Calculated properties

* Al4BaPbS8 in P422, +3% (100) biaxial strain: PBEsol energy relative to the unstrained cell 11.36 meV/atom, mean in-plane stress, positive in tension 2.522 GPa
* Ge2Sb2Se5 in P-3m1, -1% uniaxial strain parallel to [1-100]: rev-vdW-DF2 energy relative to the unstrained cell 0.515 meV/atom, uniaxial stress, positive in tension -0.531 GPa
* Mg3Rh4Ti in P4/mmm, +3.6% uniaxial strain parallel to [001]: r²SCAN (remark: doubtful) energy relative to the unstrained cell 7.661 meV/atom
* Cu9Ni in Cm, -2% uniaxial strain parallel to [001]: MACE-MPA-0 (machine-learned potential) energy relative to the unstrained cell 1.686 meV/atom, uniaxial stress, positive in tension -2.202 GPa
* AgIn9Ni5 in P31m, -1% (0001) biaxial strain: PBEsol (remark: doubtful) energy relative to the unstrained cell 2.306 meV/atom
* Ga3InN3Sb in Cm, -1.2% (001) biaxial strain: PBEsol (remark: doubtful) energy relative to the unstrained cell 1.539 meV/atom
* K6OSe2 in P-3m1, under +3% shear between [1-100] and [0001]: MACE-MPA-0 (machine-learned potential) energy relative to the unstrained cell 1.047 meV/atom, shear stress 0.371 GPa
* La3Ni2Sn7 in Cmmm, -2.4% uniaxial strain along [010]: PBEsol (remark: doubtful) energy relative to the unstrained cell 5.619 meV/atom